First-principles data

crystal & space group & case & theory & remark & result \\
\hline
BaCuBi & P63/mmc & r2SCAN structure & r2SCAN+SOC & without dispersion, so weakly bound layers or chains may lie too far apart; its Fermi surface is small, so slight doping could change this greatly; it has a gap, or nearly one, in some functional, so may be no metal & specific Sharvin conductance, (0001) plane 0.0138 ×10¹⁵ S/m²; specific Sharvin conductance, (10-10) plane 0.0269 ×10¹⁵ S/m²; specific Sharvin conductance, (11-20) plane 0.0270 ×10¹⁵ S/m²; specific Sharvin conductance, (10-11) plane 0.0254 ×10¹⁵ S/m² \\
wurtzite AlN alloyed with Mg and Hf at 4.17% and 4.17% of the cation sites, respectively & - & stress-free, single Al44Mg2Hf2N48 special quasirandom structure, collective polarization reversal through the hexagonal-BN-like intermediate & r2SCAN meta-GGA & the same calculation in r2SCAN+rVV10 missed its lab check; real films switch at far lower fields & Ec,int from the path's maximum slope, forward direction 27.4 MV/cm; intrinsic switching field from the maximum slope of the energy path, backward 26.9 MV/cm \\
a-InGaZnO4 & - & Zn atom (bonded to 5 O at 1.94 to 2.16 Å), defect-free quenched configuration #2 & LAK on r2SCAN geometries & such values missed their lab check; a learned potential made the glass & ⁶⁷Zn quadrupolar coupling constant C_Q -20.3 MHz \\
aqueous oxidation of the Si-Si bond of SiH3-SiH3 (a cluster model of silicon) by H2O2 with HF & - & 3 extra waters included explicitly, relative to the preassociated etchant at 1 M, single-step oxidation path & PBE0-D3(BJ)/SMD//B3LYP-D4 & this method missed its lab check & ΔGRC relative to isolated reactants (T = 25 °C) 26.2 kJ/mol; Gibbs energy of the transition state relative to the separated reactants (2 Si-O bonds form, Si-Si breaks, O-O breaks and 4 H transfers, 25 °C) 117.1 kJ/mol; relative free energy of the product complex (PC) at 25 °C, with the sum of the isolated reactants set to zero -459.3 kJ/mol \\